First-principles data

barium manganate(V) (Ba3Mn2O8) in R-3m, (01-15) face by r2SCAN → γ_surf 0.61 J m-2
NdBO3 in P-1 by HSE06 (remark: 4f levels left out) → calculated energy band gap 6.68 eV